First-principles data

At the r²SCAN+rVV10 level, amorphous Hf₀.₈₉Al₀.₁₁OxNy (N/(N+O) = 0.07) (remark: a learned potential made the glass; this method failed its lab check; its conductivities tend to be low) shows an Allen–Feldman thermal conductivity κAF at 300 K of 0.841 W m-1 K-1 and a thermal diffusivity α at 300 K of 0.330 mm²/s.

At the r²SCAN+rVV10 level, amorphous In₀.₅Al₀.₂₇Sn₀.₂₃O₁.₆₁₅ (remark: a learned potential made the glass; this method failed its lab check; its conductivities tend to be low) shows an Allen–Feldman thermal conductivity κAF at 300 K of 0.779 W m-1 K-1 and a thermal diffusivity α at 300 K of 0.316 mm²/s.

According to r²SCAN+rVV10, amorphous Hf₀.₇₆Al₀.₂₄OxNy (N/(N+O) = 0.5) (remark: a learned potential made the glass; this method failed its lab check; its conductivities tend to be low) has an Allen–Feldman thermal conductivity κAF at 300 K of 0.781 W m-1 K-1 and a thermal diffusivity α at 300 K of 0.318 mm²/s.

At the r²SCAN+rVV10 level, amorphous Si₀.₈₉Zr₀.₁₁OxNy (N/(N+O) = 0.4) (remark: a learned potential made the glass; this method failed its lab check; its conductivities tend to be low) shows an Allen–Feldman thermal conductivity κAF at 300 K of 0.979 W m-1 K-1 and a thermal diffusivity α at 300 K of 0.505 mm²/s.

At the r²SCAN+rVV10 level, amorphous Hf₀.₅₄Al₀.₄₆OxNy (N/(N+O) = 0.44) (remark: a learned potential made the glass; this method failed its lab check; its conductivities tend to be low) shows an Allen–Feldman thermal conductivity κAF at 300 K of 0.804 W m-1 K-1 and a thermal diffusivity α at 300 K of 0.332 mm²/s.

According to r²SCAN+rVV10, amorphous Ge5Te62Se33 (remark: a learned potential made the glass; this method failed its lab check; its conductivities tend to be low) has an Allen–Feldman thermal conductivity κAF at 300 K of 0.135 W m-1 K-1 and a thermal diffusivity α at 300 K of 0.114 mm²/s.

At the r²SCAN+rVV10 level, amorphous As48In17Se35 (remark: a learned potential made the glass; this method failed its lab check; its conductivities tend to be low) shows an Allen–Feldman thermal conductivity κAF at 300 K of 0.170 W m-1 K-1 and a thermal diffusivity α at 300 K of 0.117 mm²/s.

According to r²SCAN+rVV10, amorphous Hf₀.₅₉Al₀.₁₈Zr₀.₁₈Ti₀.₀₅O₁.₉₁ (remark: a learned potential made the glass; this method failed its lab check; its conductivities tend to be low) has an Allen–Feldman thermal conductivity κAF at 300 K of 0.880 W m-1 K-1 and a thermal diffusivity α at 300 K of 0.344 mm²/s.

At the r²SCAN+rVV10 level, amorphous Zn₀.₃₈Sn₀.₃₇In₀.₂₅O₁.₄₉₅ (remark: a learned potential made the glass; this method failed its lab check; its conductivities tend to be low) shows an Allen–Feldman thermal conductivity κAF at 300 K of 0.792 W m-1 K-1 and a thermal diffusivity α at 300 K of 0.307 mm²/s.

At the r²SCAN+rVV10 level, amorphous La₀.₉₅Zr₀.₀₅O₁.₅₂₅ (remark: a learned potential made the glass; this method failed its lab check; its conductivities tend to be low) shows an Allen–Feldman thermal conductivity κAF at 300 K of 0.723 W m-1 K-1 and a thermal diffusivity α at 300 K of 0.351 mm²/s.

According to r²SCAN+rVV10, amorphous Ge₉S₁₆Se₇₅ (remark: a learned potential made the glass; this method failed its lab check; its conductivities tend to be low) has an Allen–Feldman thermal conductivity κAF at 300 K of 0.129 W m-1 K-1 and a thermal diffusivity α at 300 K of 0.100 mm²/s.

According to r²SCAN+rVV10, amorphous Si₀.₅₇Al₀.₁₆Mg₀.₁₆Sr₀.₁₁O₁.₆₅ (remark: a learned potential made the glass; this method failed its lab check; its conductivities tend to be low) has an Allen–Feldman thermal conductivity κAF at 300 K of 0.899 W m-1 K-1 and a thermal diffusivity α at 300 K of 0.460 mm²/s.

According to r²SCAN+rVV10, amorphous Zn₀.₄₂Ge₀.₃Si₀.₂In₀.₀₈O₁.₅₄ (remark: a learned potential made the glass; this method failed its lab check; its conductivities tend to be low) has an Allen–Feldman thermal conductivity κAF at 300 K of 0.654 W m-1 K-1 and a thermal diffusivity α at 300 K of 0.284 mm²/s.

According to r²SCAN+rVV10, amorphous B₀.₅₅Si₀.₄₅O₁.₇₂₅ (remark: a learned potential made the glass; the cells have voids; this method failed its lab check; its conductivities tend to be low) has an Allen–Feldman thermal conductivity κAF at 300 K of 0.695 W m-1 K-1 and a thermal diffusivity α at 300 K of 0.427 mm²/s.

According to r²SCAN+rVV10, amorphous Hf₀.₈₈Te₀.₁₂O₂ (remark: a learned potential made the glass; this method failed its lab check; its conductivities tend to be low) has an Allen–Feldman thermal conductivity κAF at 300 K of 0.779 W m-1 K-1 and a thermal diffusivity α at 300 K of 0.320 mm²/s.

According to r²SCAN+rVV10, amorphous La79Zr21 oxide (remark: a learned potential made the glass; this method failed its lab check; its conductivities tend to be low) has an Allen–Feldman thermal conductivity κAF at 300 K of 0.740 W m-1 K-1 and a thermal diffusivity α at 300 K of 0.349 mm²/s.

According to r²SCAN+rVV10, amorphous Zn₀.₄₆In₀.₂₆Hf₀.₁₅Ga₀.₁₃O₁.₃₄₅ (remark: a learned potential made the glass; this method failed its lab check; its conductivities tend to be low) has an Allen–Feldman thermal conductivity κAF at 300 K of 0.799 W m-1 K-1 and a thermal diffusivity α at 300 K of 0.301 mm²/s.

According to r²SCAN+rVV10, amorphous As₁₅Ge₃₅Sn₁₅Te₃₅ (remark: a learned potential made the glass; this method failed its lab check; its conductivities tend to be low) has an Allen–Feldman thermal conductivity κAF at 300 K of 0.180 W m-1 K-1 and a thermal diffusivity α at 300 K of 0.131 mm²/s.

At the r²SCAN+rVV10 level, amorphous Zr₀.₄₃Si₀.₂₉Y₀.₂₈O₁.₈₆ (remark: a learned potential made the glass; this method failed its lab check; its conductivities tend to be low) shows an Allen–Feldman thermal conductivity κAF at 300 K of 0.851 W m-1 K-1 and a thermal diffusivity α at 300 K of 0.375 mm²/s.

At the r²SCAN+rVV10 level, amorphous C45N26Si21H8 at 2.887 g/cm³ (remark: a learned potential made the glass; the alloy has partly unmixed; this method failed its lab check; its conductivities tend to be low) shows an Allen–Feldman thermal conductivity κAF at 300 K of 1.47 W m-1 K-1 and a thermal diffusivity α at 300 K of 0.707 mm²/s.

At the r²SCAN+rVV10 level, amorphous Al₀.₈Mg₀.₁₄Zr₀.₀₆O₁.₄₆ (remark: a learned potential made the glass; this method failed its lab check; its conductivities tend to be low) shows an Allen–Feldman thermal conductivity κAF at 300 K of 1.42 W m-1 K-1 and a thermal diffusivity α at 300 K of 0.574 mm²/s.

According to r²SCAN+rVV10, amorphous Sn₀.₇₅Ga₀.₁₃Zn₀.₁₂O₁.₈₁₅ (remark: a learned potential made the glass; this method failed its lab check; its conductivities tend to be low) has an Allen–Feldman thermal conductivity κAF at 300 K of 0.816 W m-1 K-1 and a thermal diffusivity α at 300 K of 0.328 mm²/s.

According to r²SCAN+rVV10, amorphous C₀.₇₆H₀.₁₄B₀.₁ (density 1.926 g/cm³) (remark: a learned potential made the glass; this method failed its lab check; its conductivities tend to be low) has an Allen–Feldman thermal conductivity κAF at 300 K of 1.57 W m-1 K-1 and a thermal diffusivity α at 300 K of 0.942 mm²/s.

At the r²SCAN+rVV10 level, amorphous Ge₃₆S₅₀Se₁₄ (remark: a learned potential made the glass; this method failed its lab check; its conductivities tend to be low) shows an Allen–Feldman thermal conductivity κAF at 300 K of 0.211 W m-1 K-1 and a thermal diffusivity α at 300 K of 0.155 mm²/s.

According to r²SCAN+rVV10, amorphous Hf57Ti23La20 oxide (remark: a learned potential made the glass; this method failed its lab check; its conductivities tend to be low) has an Allen–Feldman thermal conductivity κAF at 300 K of 0.806 W m-1 K-1 and a thermal diffusivity α at 300 K of 0.327 mm²/s.

At the r²SCAN+rVV10 level, amorphous As₁₂Ge₃₁Se₁₀Te₄₇ (remark: a learned potential made the glass; this method failed its lab check; its conductivities tend to be low) shows an Allen–Feldman thermal conductivity κAF at 300 K of 0.138 W m-1 K-1 and a thermal diffusivity α at 300 K of 0.111 mm²/s.

At the r²SCAN+rVV10 level, amorphous Ge₀.₆₁Ti₀.₃₉O₂ (remark: a learned potential made the glass; this method failed its lab check; its conductivities tend to be low) shows an Allen–Feldman thermal conductivity κAF at 300 K of 0.739 W m-1 K-1 and a thermal diffusivity α at 300 K of 0.354 mm²/s.

At the r²SCAN+rVV10 level, amorphous As₁₃Ge₁₀Te₇₇ (remark: a learned potential made the glass; this method failed its lab check; its conductivities tend to be low) shows an Allen–Feldman thermal conductivity κAF at 300 K of 0.126 W m-1 K-1 and a thermal diffusivity α at 300 K of 0.109 mm²/s.

According to r²SCAN+rVV10, amorphous Ta₀.₄₈Ti₀.₂₆W₀.₂₆O₂.₅ (remark: a learned potential made the glass; this method failed its lab check; its conductivities tend to be low) has an Allen–Feldman thermal conductivity κAF at 300 K of 0.652 W m-1 K-1 and a thermal diffusivity α at 300 K of 0.307 mm²/s.

At the r²SCAN+rVV10 level, amorphous Hf₀.₆Zr₀.₂₈Si₀.₁₂O₂ (remark: a learned potential made the glass; this method failed its lab check; its conductivities tend to be low) shows an Allen–Feldman thermal conductivity κAF at 300 K of 0.841 W m-1 K-1 and a thermal diffusivity α at 300 K of 0.336 mm²/s.

At the r²SCAN+rVV10 level, amorphous Si₀.₄₉Al₀.₃₄Mg₀.₁₇O₁.₆₆ (remark: a learned potential made the glass; this method failed its lab check; its conductivities tend to be low) shows an Allen–Feldman thermal conductivity κAF at 300 K of 1.07 W m-1 K-1 and a thermal diffusivity α at 300 K of 0.519 mm²/s.

According to r²SCAN+rVV10, amorphous Ge20Te45S35 (remark: a learned potential made the glass; the alloy has partly unmixed; this method failed its lab check; its conductivities tend to be low) has an Allen–Feldman thermal conductivity κAF at 300 K of 0.136 W m-1 K-1 and a thermal diffusivity α at 300 K of 0.112 mm²/s.